r2SCAN on r2SCAN+rVV10 geometries predicts that N substituting for O at the 180° domain wall on (100) in ferroelectric orthorhombic (Pca2_1) ZrO2 (with the tetragonal pattern kept and the polar layers in register, charge -1, defect at (0.25, 0.75, 0.25) of the non-polar parent's cell, 3-fold O site, one defect per 51 Å² of wall, wall moving with oxygen staying in its cation tetrahedron) (remark: not checked against measurements; depends on the cell's width) has a total barrier to moving the same area of domain wall with no defect present of 0.182 eV.
r2SCAN+rVV10 gives Mg substituting for Ti at the head-to-tail 90° (101) domain wall in tetragonal PbTiO3 (charge -2, defect at (0.5, 0.5, 0.5) of the non-polar parent's cell, one defect per 89 Å² of wall) (remark: not checked against measurements; a lower bound) a total barrier to moving the same area of domain wall with no defect present of 0.043 eV.
HSE06 on r2SCAN+rVV10 geometries predicts that Na in place of Pb at the 180° domain wall on (100) in tetragonal PbTiO3 (with a and b clamped to SrTiO3, charge -1, defect at (0, 0, 0) of the non-polar parent's cell, one defect per 65 Å² of wall, wall moving held flat) (remark: not checked against measurements; may not be converged with the cell's length) has a total barrier to moving the same area of domain wall with no defect present of 0.402 eV.
HSE06 on r2SCAN+rVV10 geometries predicts that C dopant on the N sublattice at the (21-30)-plane 180° domain wall in wurtzite AlN (an IDB* with a kink every 2½ cells, whose step moves those kinks, charge -1, one defect per 123 Å² of wall) (remark: not checked against measurements) has a total barrier to moving the same area of domain wall with no defect present of 1.497 eV.
r2SCAN on r2SCAN+rVV10 geometries predicts that Ge dopant on the Al sublattice at the (10-10)-plane 180° domain wall in wurtzite AlN (the zigzag inversion boundary IDB*, charge +1, one defect per 93 Å² of wall, wall moving held flat) (remark: not checked against measurements) has a total barrier to moving the same area of domain wall with no defect present of 3.110 eV.
r2SCAN on r2SCAN+rVV10 geometries gives a vacancy on the O sublattice at the 180° ferroelectric domain wall on (110) in polar orthorhombic (Pca2₁) HfO2 (with the tetragonal pattern reversed and the polar layers in register, charge +2, defect at (0.25, 0.75, 0.25) of the non-polar parent's cell, 3-fold O site, one defect per 73 Å² of wall, wall moving with oxygen crossing the cation plane) (remark: not checked against measurements; depends on the cell's width) a total barrier to moving the same area of domain wall with no defect present of 0.283 eV.
r2SCAN+rVV10 gives a proton bound to N at the 180° domain wall on (21-30) in wurtzite GaN (an IDB* with a kink every 2½ cells, whose step moves those kinks, charge +1, one defect per 87 Å² of wall) (remark: not checked against measurements) a total barrier to moving the same area of domain wall with no defect present of 1.138 eV.
PBEsol on r2SCAN+rVV10 geometries gives Si substituting for Hf at the 180° domain wall on (010) in ferroelectric orthorhombic (Pca2_1) Hf0.5Zr0.5O2 (with the tetragonal pattern kept and the polar layers in register, cations ordered in planes that alternate along c, charge 0, defect at (0, 0, 0) of the non-polar parent's cell, one defect per 53 Å² of wall, wall moving with oxygen staying in its cation tetrahedron) (remark: not checked against measurements) a total barrier to moving the same area of domain wall with no defect present of 0.127 eV.
r2SCAN+rVV10 predicts that the Fe_Ti–V_O defect complex at the 180° (100) domain wall in tetragonal BaTiO3 (with a and b clamped to SrTiO3, charge +1, defect at (0.5, 0.5, 0.5) and (0.5, 0.5, 0) of the non-polar parent's cell, one defect per 65 Å² of wall, wall moving held flat) (remark: not checked against measurements) has a total barrier to moving the same area of domain wall with no defect present of 0.296 eV.
HSE06 on r2SCAN+rVV10 geometries predicts that Mg dopant on the Ga sublattice at the (21-30)-plane 180° domain wall in wurtzite GaN (an IDB* with a kink every 2½ cells, whose step moves those kinks, charge -1, one defect per 87 Å² of wall) (remark: not checked against measurements) has a total barrier to moving the same area of domain wall with no defect present of 1.137 eV.
r2SCAN on r2SCAN+rVV10 geometries predicts that Sm substituting for Hf at the 180° domain wall on (010) in ferroelectric orthorhombic (Pca2_1) Hf0.5Zr0.5O2 (with the tetragonal pattern reversed and the polar layers in register, which is locally Pbca, cations ordered in planes that alternate along c, charge -1, defect at (0, 0, 0) of the non-polar parent's cell, one defect per 53 Å² of wall, wall moving with oxygen crossing the cation plane) (remark: not checked against measurements) has a total barrier to moving the same area of domain wall with no defect present of 0.774 eV.
HSE06 on r2SCAN+rVV10 geometries predicts that Nb in place of Ti at the 180° domain wall on (110) in tetragonal PbTiO3 (with a and b clamped to SrTiO3, charge +1, defect at (0.5, 0.5, 0.5) of the non-polar parent's cell, one defect per 91 Å² of wall) (remark: not checked against measurements; may not be converged with the cell's length) has a total barrier to moving the same area of domain wall with no defect present of 0.432 eV.
r2SCAN on r2SCAN+rVV10 geometries predicts that Fe in place of Ti paired with a vacancy of O at the head-to-tail 90° domain wall on (101) in tetragonal PbTiO3 (charge +1, defect at (0.5, 0.5, 0.5) and (0, 0.5, 0.5) of the non-polar parent's cell, one defect per 89 Å² of wall) (remark: not checked against measurements; a lower bound) has a total barrier to moving the same area of domain wall with no defect present of 0.047 eV.
PBEsol on r2SCAN+rVV10 geometries gives Y_Hf–V_O at the head-to-tail 90° (011) DW in o-HfO2 (Pca21) (a twin that exchanges b and c, by the operation (a,c,b), charge +1, defect at (0, 0, 0) and (0.25, -0.25, -0.25) of the non-polar parent's cell, 3-fold O site, one defect per 74 Å² of wall, wall moving with oxygen staying in its cation tetrahedron) (remark: not checked against measurements) a total barrier to moving the same area of domain wall with no defect present of 0.079 eV.
HSE06 on r2SCAN+rVV10 geometries gives a vacancy of Pb paired with a vacancy of O at the 180° domain wall on (100) in tetragonal PbTiO3 (with a and b clamped to SrTiO3, charge 0, defect at (0, 0, 0) and (-0.5, -0.5, 0) of the non-polar parent's cell, one defect per 65 Å² of wall, wall moving held flat) (remark: not checked against measurements; may not be converged with the cell's length) a total barrier to moving the same area of domain wall with no defect present of 0.402 eV.
r2SCAN on r2SCAN+rVV10 geometries predicts that a proton bound to O at the 180° domain wall on (010) in polar orthorhombic (Pca21) Hf0.5Zr0.5O2 (with the tetragonal pattern kept and the polar layers in register, cations ordered in planes that alternate along c, charge +1, defect at (0.25, 0.75, 0.25) of the non-polar parent's cell, 3-fold O site, one defect per 53 Å² of wall, wall moving with oxygen staying in its cation tetrahedron) (remark: not checked against measurements) has a total barrier to moving the same area of domain wall with no defect present of 0.158 eV.
PBEsol on r2SCAN+rVV10 geometries predicts that N substituting for O at the 180° domain wall on (010) in ferroelectric orthorhombic (Pca2_1) HfO2 (with the tetragonal pattern kept and the polar layers in register, at -1% biaxial strain across the polar axis, charge -1, defect at (0.25, 0.25, 0.25) of the non-polar parent's cell, 4-fold O site, one defect per 53 Å² of wall, wall moving with oxygen staying in its cation tetrahedron) (remark: not checked against measurements) has a total barrier to moving the same area of domain wall with no defect present of 0.182 eV.
HSE06 on r2SCAN+rVV10 geometries predicts that Hf in place of Al at the 180° domain wall on (10-10) in wurtzite AlN (the zigzag inversion boundary IDB*, at +2% biaxial strain across the polar axis, charge +1, one defect per 93 Å² of wall, wall moving held flat) (remark: not checked against measurements) has a total barrier to moving the same area of domain wall with no defect present of 2.491 eV.
LDA on r2SCAN+rVV10 geometries gives In in place of Li at the 180° domain wall on (11-20) in R3c LiNbO3 (the Y wall, charge +2, defect at (0.25, 0.25, 0.25) of the non-polar parent's rhombohedral cell, one defect per 82 Å² of wall) (remark: not checked against measurements) a total barrier to moving the same area of domain wall with no defect present of 0.141 eV.
r2SCAN on r2SCAN+rVV10 geometries gives scandium replacing aluminum paired with a vacancy of nitrogen at the 180-degree domain wall on (11-20) in wurtzite AlN (the armchair inversion boundary, charge +1, defect at (0.333, 0.667, 0) and (-0.333, 0.333, 0) of the non-polar parent's cell, one defect per 107 Å² of wall, wall moving held flat) (remark: not checked against measurements) a total barrier to moving the same area of domain wall with no defect present of 2.048 eV.
r2SCAN+rVV10 predicts that Gd substituting for Hf at the 180° domain wall on (100) in ferroelectric orthorhombic (Pca2_1) Hf0.5Zr0.5O2 (with the tetragonal pattern reversed and the polar layers in register, cations ordered in planes that alternate along c, charge -1, defect at (0, 0, 0) of the non-polar parent's cell, one defect per 51 Å² of wall, wall moving with oxygen crossing the cation plane) (remark: not checked against measurements) has a total barrier to moving the same area of domain wall with no defect present of 0.112 eV.
HSE06 on r2SCAN+rVV10 geometries gives O dopant on the N sublattice at the (10-10)-plane 180° domain wall in wurtzite AlN (the zigzag inversion boundary IDB*, at +4% biaxial strain across the polar axis, charge +1, one defect per 94 Å² of wall, wall moving held flat) (remark: not checked against measurements) a total barrier to moving the same area of domain wall with no defect present of 1.975 eV.
PBEsol on r2SCAN+rVV10 geometries predicts that polar orthorhombic Pca2₁ HfO2 with a proton bound to O at the 180° domain wall on (010) (with the tetragonal pattern reversed and the polar layers in register, which is locally Pbca, charge +1, defect at (0.25, 0.75, 0.25) of the non-polar parent's cell, 3-fold O site, one defect per 53 Å² of wall, wall moving with oxygen staying in its cation tetrahedron) (remark: not checked against measurements) has a total barrier to moving the same area of domain wall with no defect present of 1.937 eV.
r2SCAN on r2SCAN+rVV10 geometries gives polar orthorhombic Pca2₁ ZrO2 with a proton bound to O at the 180° domain wall on (100) (with the tetragonal pattern kept and the polar layers in register, charge +1, defect at (0.25, 0.75, 0.25) of the non-polar parent's cell, 3-fold O site, one defect per 51 Å² of wall, wall moving with oxygen staying in its cation tetrahedron) (remark: not checked against measurements; depends on the cell's width) a total barrier to moving the same area of domain wall with no defect present of 0.182 eV.
LDA on r2SCAN+rVV10 geometries predicts that polar orthorhombic Pca2₁ ZrO2 with Y on an Zr site paired with a vacant O site at the 180° domain wall on (010) (with the tetragonal pattern kept and the polar layers in register, charge +1, defect at (0, 0, 0) and (0.25, -0.25, 0.25) of the non-polar parent's cell, 3-fold O site, one defect per 54 Å² of wall, wall moving with oxygen staying in its cation tetrahedron) (remark: not checked against measurements) has a total barrier to moving the same area of domain wall with no defect present of 0.174 eV.
PBEsol on r2SCAN+rVV10 geometries predicts that a proton bound to O at the 180° domain wall on (100) in tetragonal PbTiO3 (with a and b clamped to SrTiO3, charge +1, defect at (0.5, 0, 0.5) of the non-polar parent's cell, one defect per 65 Å² of wall, wall moving held flat) (remark: not checked against measurements) has a total barrier to moving the same area of domain wall with no defect present of 0.317 eV.
HSE06 on r2SCAN+rVV10 geometries gives Mg dopant on the Al sublattice at the (10-10)-plane 180° domain wall in wurtzite AlN (the zigzag inversion boundary IDB*, charge -1, one defect per 185 Å² of wall, wall moving held flat) (remark: not checked against measurements) a total barrier to moving the same area of domain wall with no defect present of 5.947 eV.
LDA on r2SCAN+rVV10 geometries gives La in place of Zr paired with a vacancy of O at the 180° domain wall on (010) in polar orthorhombic (Pca21) ZrO2 (with the tetragonal pattern kept and the polar layers in register, charge +1, defect at (0, 0, 0) and (-0.25, -0.25, 0.25) of the non-polar parent's cell, 3-fold O site, one defect per 54 Å² of wall, wall moving with oxygen staying in its cation tetrahedron) (remark: not checked against measurements) a total barrier to moving the same area of domain wall with no defect present of 0.174 eV.
r2SCAN+rVV10 predicts that N substituting for O at the 180° domain wall on (100) in ferroelectric orthorhombic (Pca2_1) Hf0.5Zr0.5O2 (with the tetragonal pattern reversed and the polar layers in register, cations ordered in planes that alternate along c, charge -1, defect at (0.25, 0.75, 0.25) of the non-polar parent's cell, 3-fold O site, one defect per 51 Å² of wall, wall moving with oxygen crossing the cation plane) (remark: not checked against measurements) has a total barrier to moving the same area of domain wall with no defect present of 0.112 eV.
HSE06 on r2SCAN+rVV10 geometries gives a nitrogen vacancy point defect sitting on the 180° wall between polar domains, wall plane (10-10), in AlN with the wurtzite (B4) structure (the zigzag inversion boundary IDB*, charge +1, one defect per 93 Å² of wall, wall moving held flat) (remark: not checked against measurements) a total barrier to moving the same area of domain wall with no defect present of 3.071 eV.
LDA on r2SCAN+rVV10 geometries gives Al in place of Hf paired with a vacancy of O at the 180° domain wall on (010) in polar orthorhombic (Pca21) Hf0.5Zr0.5O2 (with the tetragonal pattern reversed and the polar layers in register, which is locally Pbca, cations ordered in planes that alternate along c, charge +1, defect at (0, 0, 0) and (0.25, -0.25, -0.25) of the non-polar parent's cell, 3-fold O site, one defect per 53 Å² of wall, wall moving with oxygen crossing the cation plane) (remark: not checked against measurements) a total barrier to moving the same area of domain wall with no defect present of 0.766 eV.
r2SCAN on r2SCAN+rVV10 geometries predicts that Hf substituting for Zr at the 180° domain wall on (100) in ferroelectric orthorhombic (Pca2_1) ZrO2 (with the tetragonal pattern kept and the polar layers in register, charge 0, defect at (0, 0, 0) of the non-polar parent's cell, one defect per 51 Å² of wall, wall moving with oxygen staying in its cation tetrahedron) (remark: not checked against measurements; depends on the cell's width) has a total barrier to moving the same area of domain wall with no defect present of 0.182 eV.